Simulation summary

compound; system; functional; remark; result
Cd-substituted Si₃Ge (P-4m2, 6.25% of Ge atoms replaced, dopant density 7.5×10²⁰ cm⁻³); neutral dopants arranged periodically in an ordered alloy, fixed undoped r2SCAN cell, without spin-orbit interaction; TASK on r2SCAN geometries; "not checked against measurements; its carriers are neither clearly free nor bound"; "energy shift of the bottom of the conduction band on doping, with the cores of the host atoms lined up 0.100 eV; retained spectral weight at the conduction band minimum (CBM) 95 %; Cd character at the bottom of the conduction band 2.6 %"
c-Si (Fd-3m) containing 1.5×10²¹ Mn atoms per cm³ on lattice sites (3.12 at.%); periodically doped with neutral impurities, r2SCAN cell parameters from before doping, excluding SOC; TASK on r2SCAN geometries; "not checked against measurements; its carriers are neither clearly free nor bound"; "energy shift of the bottom of the conduction band on doping, with the cores of the host atoms lined up 0.130 eV; retained spectral weight at the conduction band minimum (CBM) 83 %; Mn character at the bottom of the conduction band 14 %; minority-spin CBM minus majority-spin CBM -0.194 eV"
Si-doped 2H-WS₂ (P63/mmc) with 2.08% of S sites substituted (7.7×10²⁰ cm⁻³); non-SOC calculation, bulk layered phase, ordered array of charge-neutral dopants, undoped lattice constants from r2SCAN+rVV10; TASK on r2SCAN+rVV10 geometries; not checked against measurements; "energy shift of the bottom of the conduction band on doping, with the cores of the host atoms lined up 0.009 eV; retained spectral weight at the conduction band minimum (CBM) 94 %; Si character at the bottom of the conduction band 0.2 %"
c-Si (Fd-3m) at a substitutional Zn doping level of 3.9×10²⁰ cm⁻³ (atomic fraction 0.781%); periodically doped with neutral impurities, r2SCAN cell parameters from before doping, excluding SOC; LAK on r2SCAN geometries; "not checked against measurements; its carriers are neither clearly free nor bound"; "energy shift of the bottom of the conduction band on doping, with the cores of the host atoms lined up 0.042 eV; retained spectral weight at the conduction band minimum (CBM) 99 %; Zn character at the bottom of the conduction band 0.4 %; minority-spin CBM minus majority-spin CBM 0.003 eV"
bulk SiGe (F-43m) in which Mg substitutes for 6.25% of the Si (N_Mg = 1.5×10²¹ cm⁻³); neutral dopants arranged periodically in an ordered alloy, fixed undoped r2SCAN cell, without spin-orbit interaction; HSE06 on r2SCAN geometries; "not checked against measurements; its carriers are neither clearly free nor bound"; "energy shift of the bottom of the conduction band on doping, with the cores of the host atoms lined up 0.115 eV; retained spectral weight at the conduction band minimum (CBM) 95 %; Mg character at the bottom of the conduction band 0.9 %"
magnesium-doped AlP (F-43m) with a dopant concentration of 3.8×10²⁰ atoms/cm³ (1.56% of the aluminum replaced); periodically doped with neutral impurities, r2SCAN cell parameters from before doping, excluding SOC; HSE06 on r2SCAN geometries; "not checked against measurements; its carriers are neither clearly free nor bound"; "energy shift of the bottom of the conduction band on doping, with the cores of the host atoms lined up 0.025 eV; retained spectral weight at the conduction band minimum (CBM) 99 %; Mg character at the bottom of the conduction band 0.2 %"
c-Si (Fd-3m) at a substitutional Mn doping level of 3.9×10²⁰ cm⁻³ (atomic fraction 0.781%); periodically doped with neutral impurities, r2SCAN cell parameters from before doping, excluding SOC; TASK on r2SCAN geometries; "not checked against measurements; its carriers are neither clearly free nor bound"; "energy shift of the bottom of the conduction band on doping, with the cores of the host atoms lined up 0.033 eV; retained spectral weight at the conduction band minimum (CBM) 97 %; Mn character at the bottom of the conduction band 3.2 %; minority-spin CBM minus majority-spin CBM -0.033 eV"
cadmium-doped BAs (F-43m) with a dopant concentration of 5.7×10²⁰ atoms/cm³ (1.56% of the boron replaced); periodically doped with neutral impurities, r2SCAN cell parameters from before doping, excluding SOC; LAK on r2SCAN geometries; "not checked against measurements; its carriers are neither clearly free nor bound"; "energy shift of the bottom of the conduction band on doping, with the cores of the host atoms lined up 0.031 eV; retained spectral weight at the conduction band minimum (CBM) 97 %; Cd character at the bottom of the conduction band 0.9 %"
germanium-doped AlP (F-43m) with a dopant concentration of 3.8×10²⁰ atoms/cm³ (1.56% of the phosphorus replaced); neutral dopant in a 3m configuration, repeated periodically, cell clamped at the dopant-free r2SCAN lattice, SO coupling ignored; TASK on r2SCAN geometries; "not checked against measurements; another form is close in energy, and other methods may prefer it"; "energy shift of the bottom of the conduction band on doping, with the cores of the host atoms lined up 0.009 eV; retained spectral weight at the conduction band minimum (CBM) 100 %; Ge character at the bottom of the conduction band 0.6 %; minority-spin CBM minus majority-spin CBM 0.006 eV"
bulk BP (F-43m) in which Cd substitutes for 3.12% of the B (N_Cd = 1.3×10²¹ cm⁻³); periodically doped with neutral impurities, r2SCAN cell parameters from before doping, excluding SOC; r2SCAN; "not checked against measurements; its carriers are neither clearly free nor bound"; "energy shift of the bottom of the conduction band on doping, with the cores of the host atoms lined up 0.074 eV; retained spectral weight at the conduction band minimum (CBM) 93 %; Cd character at the bottom of the conduction band 2.1 %"